We ran DFT (PBEsol) on the band of the O-H stretch of OH bonded to Mo (one mode per cell) at the reacting site after the step O-MoCl3(OH)* + H2O → O-MoCl2(OH)2* + HCl (earlier: MoCl5 binds at O-H and loses Cl as HCl, then H2O replaces the grafted group's Cl with OH, releasing HCl) on α-cristobalite SiO2(101) with 4.9 single silanols per nm² (1.6 nm² cell) (remark: not checked against measurements; the product may have lower forms) and found that its infrared intensity per cell for polarization perpendicular to the surface is 4.8 km/mol.

When the band of the bend of OH bonded to Ga (the higher in wavenumber of 2 such; one mode per cell) at the reacting site after the step O-ZrCl3* + H2O → O-ZrCl2(OH)* + HCl (earlier: ZrCl4 binds at O-H and loses Cl as HCl) on amorphous InGaZnO4 with 6.9 OH per nm² (1.2 nm² cell) is calculated with DFT (PBEsol) (remark: not checked against measurements; one small patch, and a learned potential made the glass; other bonds also changed, which the equation doesn't show; the product may have lower forms; rough, from few k-points), the infrared intensity per cell, sum of the two in-plane polarizations is 110 km/mol.

When the band of the skeletal bend at CH bonded to two C (mixed with the C-C stretch of CH bonded to two C; the highest in wavenumber of 3 such; 2 modes per cell) at the reacting site after the step N-H* + SiPh(OMe)3 → N-SiPh(OMe)2* + MeOH on β-Si$_{3}$N$_{4}$(0001) functionalized with NH$_{2}$ at 6.0/nm² and NH at 6.0/nm² (cell area 1.5 nm²) is calculated with r2SCAN+rVV10 (remark: not checked against measurements; the product may have lower forms), the infrared intensity per cell for polarization perpendicular to the surface is 0.7 km/mol.

We ran DFT (PBEsol) on the band of the symmetric C-H stretch of CH3 bonded to Si (one mode per cell) at the reacting site after the step SiH3CH3(g) → SiH2CH3* + H* (at two bonded surface atoms (bare Si and bare Si)) on Si(110) covered with hydrogen except at the reacting site (cell area 1.3 nm²) (remark: not checked against measurements; the product may have lower forms) and found that its infrared intensity per cell for polarization perpendicular to the surface is 1.0 km/mol.

When the band of the Si-O stretch of O bonded to three La and Si (mixed with the symmetric N-C stretch of CH3 bonded to N; the higher in wavenumber of 2 such; one mode per cell) at the reacting site after the step SiMe3(NMe2) → SiMe3* + NMe2* on bare hexagonal-structure La$_{2}$O$_{3}$(0001) slab (cell area 1.2 nm²) is calculated with DFT (PBEsol) (remark: not checked against measurements; the product may have lower forms), the infrared intensity per cell for polarization perpendicular to the surface is 110 km/mol.

When the band of the symmetric Ti-N stretch of N bonded to two C and Ti (one mode per cell) at the reacting site after the step Ti(NMe2)4 → Ti(NMe2)3* + NMe2* on Ru(0001), with a quarter layer of O in hcp hollows (2×2) (cell area 1.0 nm²) is calculated with r2SCAN+rVV10 (remark: not checked against measurements; the product may have lower forms), the infrared intensity per cell for polarization perpendicular to the surface is 8.8 km/mol.

When the band of the symmetric C-H stretch of CH3 bonded to Al and Rh (one mode per cell) at the reacting site after the step AlMe3 → AlMe2* + Me* on bare Rh(111) (1.0 nm² cell) is calculated with r2SCAN+rVV10 (remark: not checked against measurements; the product may have lower forms), the infrared intensity per cell for polarization perpendicular to the surface is 4.3 km/mol.

We ran DFT (PBEsol) on the band of the antisymmetric N-H stretch of weakly hydrogen-bonded NH2 bonded to two Hf (2 modes per cell) at the reacting site after the step N-H* + HfCl4 → N-HfCl3* + HCl on aminated monoclinic HfO$_{2}$(001) with 3.8 bridging NH$_{2}$ and 3.8 bridging OH per nm² (cell area 1.1 nm²) (remark: not checked against measurements; the product may have lower forms; rough, from few k-points) and found that its infrared intensity per cell, sum of the two in-plane polarizations is 93 km/mol.

We ran r2SCAN+rVV10 on the band of the Ir-F stretch of F bonded to Ir (one mode per cell) at the reacting site before the step F* + H* → HF (earlier: HF dissociates at a bond to H) on bare Ir(111) surface (cell area 1.0 nm²) (remark: not checked against measurements) and found that its infrared intensity per cell for polarization perpendicular to the surface is 19 km/mol.